Calculations on a nearest-neighbor Ga_Si–Zr_Si pair in α-quartz SiO2 [P3221, No. 154] (charge 0, spin 1/2, about C1 symmetry, nucleus: Si with 4 O at 1.60 to 1.62 Å, 4.18 Å from the atom with the most spin) with HSE06 (remark: HSE06, which gave the structure, may spread the hole too far; the isotropic part lacks core polarization) yield a ²⁹Si a_iso of -0.26 MHz and an axial spin-dipolar term b of the ²⁹Si A-tensor (A∥ = a_iso + 2b) of -0.23 MHz.
With r2SCAN on HSE06 geometries, we obtain for a nearest-neighbor Mg_Si–Si_N pair in beta-Si3N4 [P63/m, No. 176] (charge -2, spin 1/2, on the N site with 3 Si at a mean 1.74 Å, about Cs symmetry, nucleus: Si with 4 N at 1.75 to 1.76 Å, 2.83 Å from the atom with the most spin) (remark: the isotropic part lacks core polarization) a ²⁹Si a_iso of 11.7 MHz and an axial spin-dipolar term b of the ²⁹Si A-tensor (A∥ = a_iso + 2b) of -1.22 MHz.
Calculations on a Rh_i center in diamond cubic Si (charge +1, spin 1, about Td symmetry, nucleus: Si with 4 Si at 2.35 to 2.36 Å, 4.54 Å from the atom with the most spin, mean of 12 alike) with PBEsol on HSE06 geometries (remark: not a gapped ground state in this method; the isotropic part lacks core polarization) yield a ²⁹Si a_iso of -4.37 MHz and an axial spin-dipolar term b of the ²⁹Si A-tensor (A∥ = a_iso + 2b) of -0.94 MHz.
With PBEsol on HSE06 geometries, we obtain for a nearest-neighbor Al_Si–V_C pair in 3C-SiC (3C polytype, charge 0, spin 1/2, about Cs symmetry, nucleus: Si with 4 C at 1.88 to 1.90 Å, 3.04 Å from the atom with the most spin) (remark: another electronic state than HSE06's; the isotropic part lacks core polarization) a ²⁹Si a_iso of -1.99 MHz and an axial spin-dipolar term b of the ²⁹Si A-tensor (A∥ = a_iso + 2b) of -0.94 MHz.
Calculations on interstitial Mn in zinc-blende SiGe [F-43m] (an ordered alloy, charge +2, spin 5/2, about Td symmetry, nucleus: Si with 4 Ge at 2.40 Å, 6.07 Å from the atom with the most spin, mean of 12 alike) with DD-PBE0 on HSE06 geometries (remark: the isotropic part lacks core polarization) yield a ²⁹Si a_iso of -0.35 MHz and an axial spin-dipolar term b of the ²⁹Si A-tensor (A∥ = a_iso + 2b) of -0.23 MHz.
With DD-PBE0 on HSE06 geometries, we obtain for a nearest-neighbor C_N–C_N pair in sinoite (Si2N2O) (charge -1, spin 1/2, about C1 symmetry, nucleus: Si with 1 O at 1.64 Å, 2 N at 1.74 to 1.75 Å and 1 C at 1.76 Å, 4.47 Å from the atom with the most spin) (remark: the isotropic part lacks core polarization) a ²⁹Si a_iso of -17.9 MHz and an axial spin-dipolar term b of the ²⁹Si A-tensor (A∥ = a_iso + 2b) of -2.79 MHz.
Calculations on a vacancy of O next to a vacancy of Si in ZrSiO4 [I41/amd] (charge -3, spin 1/2, about Cs symmetry, nucleus: Si with 4 O at 1.63 to 1.64 Å, 2.93 Å from the atom with the most spin) with r2SCAN on HSE06 geometries (remark: the isotropic part lacks core polarization) yield a ²⁹Si a_iso of -39.2 MHz and an axial spin-dipolar term b of the ²⁹Si A-tensor (A∥ = a_iso + 2b) of -0.60 MHz.